Simulation summary

When MgIn2Se2S2 [C2] is calculated with WC, the mean electron mass is 0.16 electron masses.
When Th3P4-type Hf3N4 (under uniaxial strain of -2.4% in the [111] direction) is calculated with HISS, the mean electron mass is 0.39 electron masses.
We ran r2SCAN meta-GGA on calcite-type InBO3 (under uniaxial strain of -1% in the [1-100] direction) and found that its mean electron mass is 0.44 electron masses.
When rhombohedral SnAt2 [R-3m] (at the lattice parameters of PbAt2) is calculated with rVV10, the mean electron mass is 0.19 electron masses.
When hexagonal Ge3SiC4 [P-6m2] (under uniaxial strain of +1% in the [11-20] direction) is calculated with r²SCAN+rVV10, the mean electron mass is 0.37 electron masses.
We ran DFT-LDA on alpha-cristobalite GeO2 and found that its mean electron mass is 0.43 electron masses.
When BeGeN2 [I-42d] is calculated with r2SCAN meta-GGA, the mean electron mass is 0.37 electron masses.
We ran rev-vdW-DF2 on monoclinic LaInCl6 [C2/c] and found that its mean electron mass is 0.91 electron masses.